According to DFT (r2SCAN), an In atom (neighbours O at 2.03, 2.07, 2.08 and 2.13 Å; nearest metal In at 3.08 Å; 2.61 Å from the defect) at an O vacancy (charge +2; the missing O was bonded to 1 In and 3 Zn; nearest metals Zn at 1.9 Å, Zn at 2.4 Å, Zn at 2.4 Å, In at 2.6 Å and Zn at 3.1 Å) in amorphous phase of In-Ga-Zn-O with 2:1:2 cation stoichiometry (remark: such values missed their lab check, which had only other elements; a learned potential made the glass) has a C_Q (e²qQ/h) of ¹¹⁵In of 398 MHz and an EFG asymmetry parameter η of 0.47.

At the r2SCAN with semicore states level, an In atom (bonded to 4 O at 2.03 to 2.10 Å) in amorphous In-Ga-Zn oxide (In:Ga:Zn = 5:1:6) (defect-free, quenched sample 5) (remark: such values missed their lab check, which had only other elements; a learned potential made the glass) shows a C_Q (e²qQ/h) of ¹¹⁵In of -207 MHz.

At the HSE06 on r2SCAN geometries level, an In atom (with a share of the trapped electrons; neighbours O at 2.17, 2.28, 2.36, 2.36 and 2.37 Å; nearest metal In at 2.85 Å; 2.47 Å from the defect) at interstitial H (charge -1; as a hydroxyl; nearest metals Zn at 2.3 Å, In at 2.5 Å, Zn at 2.5 Å, In at 2.7 Å and In at 3.0 Å) in amorphous In-Ga-Zn oxide (In:Ga:Zn = 3:1:1) (remark: such values missed their lab check, which had only other elements; a learned potential made the glass; metals trap two of the electrons, and in HSE06 such forms are almost never as stable as charge +1) shows a C_Q (e²qQ/h) of ¹¹⁵In of -202 MHz and an EFG asymmetry parameter η of 0.61.

According to HSE06 on r2SCAN geometries, an In atom (bonded to 5 O; 3.56 Å from the defect) at interstitial H (charge -1; as H on metal; nearest metals In at 1.8 Å, In at 2.3 Å, Ga at 2.5 Å, In at 3.2 Å and Ga at 3.5 Å) in amorphous In-Ga-O with In:Ga = 2:1 (remark: such values missed their lab check, which had only other elements; a learned potential made the glass; usually not the lowest form at this charge) has a C_Q (e²qQ/h) of ¹¹⁵In of 387 MHz.

According to LAK on r2SCAN geometries, an In atom (bonded to 5 O; 3.87 Å from the defect) at an O vacancy with one H 3.7 Å away (charge -1; as H on metal; the missing O was bonded to 1 In and 2 Zn; the metals nearest to the vacant site are Zn at 1.7 Å, In at 1.8 Å, Zn at 1.8 Å, Zn at 3.0 Å and In at 3.4 Å) in amorphous In-Zn-O with In:Zn = 2:1 (remark: such values missed their lab check, which had only other elements; a learned potential made the glass; it may ionize in a larger cell; metals trap two of the electrons, and in HSE06 such forms are almost never as stable as charge +1) has a C_Q (e²qQ/h) of ¹¹⁵In of 158 MHz.

At the DFT (r2SCAN) level, an In atom (bonded to 4 O; 3.94 Å from the defect) at an O vacancy holding one H (charge +1; as H on metal; the missing O was bonded to 1 In and 3 Zn; nearest metals Zn at 1.8 Å, Zn at 2.0 Å, In at 2.4 Å, Zn at 2.5 Å and Zn at 3.0 Å) in amorphous In-Zn oxide (In:Zn = 1:3) (remark: such values missed their lab check, which had only other elements; a learned potential made the glass) shows a C_Q (e²qQ/h) of ¹¹⁵In of -184 MHz and an EFG asymmetry parameter η of 0.79.

At the DFT (r2SCAN) level, an In atom (with a share of the trapped electrons; neighbours O at 2.11, 2.13 and 2.18 Å; nearest metal In at 2.88 Å; 3.01 Å from the defect) at interstitial H (charge -1; as a hydroxyl; nearest metals Ga at 2.6 Å, In at 2.7 Å, In at 2.8 Å, In at 3.0 Å and In at 3.4 Å) in amorphous In-Ga-Zn oxide (In:Ga:Zn = 3:2:1) (remark: such values missed their lab check, which had only other elements; a learned potential made the glass; it may ionize in a larger cell; metals trap two of the electrons, and in HSE06 such forms are almost never as stable as charge +1) shows a C_Q (e²qQ/h) of ¹¹⁵In of 158 MHz and an EFG asymmetry parameter η of 0.32.

According to DFT (r2SCAN), an In atom (with a share of the trapped electrons; neighbours O at 2.27, 2.31 and 2.37 Å; nearest metal Zn at 3.00 Å; 2.82 Å from the defect) at interstitial H (charge -1; as a hydroxyl; nearest metals Ga at 2.3 Å, Zn at 2.4 Å, Zn at 2.5 Å, Zn at 2.6 Å and In at 2.6 Å) in amorphous InGaZnO4 (cooled at 3 K/ps) (remark: such values missed their lab check, which had only other elements; a learned potential made the glass; it may ionize in a larger cell; metals trap two of the electrons, and in HSE06 such forms are almost never as stable as charge +1) has a C_Q (e²qQ/h) of ¹¹⁵In of 183 MHz and an EFG asymmetry parameter η of 0.56.

According to DFT (r2SCAN), an In atom (bonded to 5 O and 1 H; to 5 O without the defect; 2.18 Å from the defect) at an O vacancy holding two H (charge 0; as two H on metals; the missing O was bonded to 3 In; nearest metals In at 2.0 Å, In at 2.1 Å, In at 2.2 Å, In at 3.3 Å and Zn at 3.3 Å) in amorphous In-Zn-O with In:Zn = 5:1 (remark: such values missed their lab check, which had only other elements; a learned potential made the glass) has a C_Q (e²qQ/h) of ¹¹⁵In of 291 MHz and an EFG asymmetry parameter η of 0.69.

According to LAK on r2SCAN geometries, an In atom (bonded to 6 O at 2.10 to 2.36 Å) in amorphous In-Ga-Zn oxide (In:Ga:Zn = 10:1:1) (defect-free, quenched sample 6) (remark: such values missed their lab check, which had only other elements; a learned potential made the glass) has a C_Q (e²qQ/h) of ¹¹⁵In of 168 MHz.

At the HSE06 on r2SCAN geometries level, an In atom (bonded to 6 O; 3.56 Å from the defect) at an O vacancy with one H 2.8 Å away (charge -1; as H on metal; the missing O was bonded to 4 In; the metals nearest to the vacant site are In at 1.8 Å, In at 2.1 Å, In at 2.1 Å, In at 2.6 Å and In at 3.7 Å) in In2O3 (amorphous) (remark: such values missed their lab check, which had only other elements; a learned potential made the glass; it may ionize in a larger cell; metals trap two of the electrons, and in HSE06 such forms are almost never as stable as charge +1; the sign means little, as η is near 1) shows a C_Q (e²qQ/h) of ¹¹⁵In of 138 MHz.

At the LAK on r2SCAN geometries level, an In atom (bonded to 6 O; 3.91 Å from the defect) at an O vacancy holding two H (charge +2; as one H on metal and a hydroxyl; the missing O was bonded to 2 In and 2 Zn; nearest metals In at 2.1 Å, In at 2.2 Å, Zn at 2.6 Å, Zn at 3.1 Å and Zn at 3.2 Å) in amorphous phase of In-Ga-Zn-O with 2:1:3 cation stoichiometry (remark: such values missed their lab check, which had only other elements; a learned potential made the glass) shows a C_Q (e²qQ/h) of ¹¹⁵In of -213 MHz.

At the LAK on r2SCAN geometries level, an In atom (neighbours O at 2.12, 2.15, 2.20 and 2.23 Å; H at 1.85 Å; nearest metal In at 3.30 Å; 1.85 Å from the defect) at an O vacancy holding one H (charge +1; as H on metal; the missing O was bonded to 2 In and 2 Ga; nearest metals Ga at 2.1 Å, In at 2.2 Å, Ga at 2.4 Å, In at 2.9 Å and In at 3.4 Å) in amorphous In-Ga-O with In:Ga = 1:1 (remark: such values missed their lab check, which had only other elements; a learned potential made the glass; the structure isn't a minimum in HSE06) shows a C_Q (e²qQ/h) of ¹¹⁵In of 209 MHz and an EFG asymmetry parameter η of 0.50.

At the DFT (r2SCAN) level, an In atom (bonded to 6 O; 3.98 Å from the defect) at an O vacancy (charge +2; the missing O was bonded to 2 In, 1 Ga and 1 Zn; nearest metals In at 2.0 Å, Zn at 2.0 Å, In at 2.4 Å, Ga at 2.6 Å and Ga at 3.6 Å) in amorphous phase of In-Ga-Zn-O with 2:3:1 cation stoichiometry (remark: such values missed their lab check, which had only other elements; a learned potential made the glass) shows a C_Q (e²qQ/h) of ¹¹⁵In of -159 MHz and an EFG asymmetry parameter η of 0.81.

According to DFT (r2SCAN), an In atom (bonded to 6 O; to 5 O without the defect; 3.69 Å from the defect) at an O vacancy holding two H (charge 0; as two H on metals; the missing O was bonded to 1 In and 2 Ga; nearest metals Ga at 2.0 Å, Ga at 2.2 Å, In at 2.3 Å, Ga at 2.8 Å and Ga at 3.5 Å) in amorphous In-Ga-O with In:Ga = 1:2 (remark: such values missed their lab check, which had only other elements; a learned potential made the glass) has a C_Q (e²qQ/h) of ¹¹⁵In of 287 MHz and an EFG asymmetry parameter η of 0.56.

At the LAK on r2SCAN geometries level, an In atom (bonded to 6 O at 2.09 to 2.30 Å) in amorphous In-Zn-O with In:Zn = 1:1 (sample 6, generated by quenching, no defect introduced) (remark: such values missed their lab check, which had only other elements; a learned potential made the glass) shows a C_Q (e²qQ/h) of ¹¹⁵In of -149 MHz.